First-principles data

Hg4Br3Cl3I2 [Fmm2] by PET-OMAD-S+D3(BJ) (machine-learned potential) -> volume per atom 30.1 Å³ per atom
stannite-type SnZnAg$_{2}$S$_{4}$, +0.5% biaxial strain in the (001) plane by optB86b-vdW -> volume per atom 23.0 Å³ per atom
Cs$_{2}$AgAuTe$_{2}$ (cesium silver gold telluride) [P-6m2], +1% uniaxial strain along [0001] by r²SCAN -> volume per atom 37.6 Å³ per atom
SrNiBr$_{6}$ (strontium nickel bromide) [R-3m] by SCAN -> volume per atom 29.6 Å³ per atom
HgZn$_{3}$S$_{4}$ (mercury zinc sulfide) [Cm], at 1.5 GPa by r2SCAN+D3(BJ)-ATM -> volume per atom 20.4 Å³ per atom
Ag$_{2}$ZnPbS$_{4}$ (silver zinc lead sulfide) [I-4], -1.5% biaxial strain in the (001) plane by PBEsol -> volume per atom 22.8 Å³ per atom
Ag$_{2}$MgGeO$_{4}$ [I-4] by PBEsol -> volume per atom 13.6 Å³ per atom
KScTe2 [P63/mmc] by LDA -> volume per atom 30.0 Å³ per atom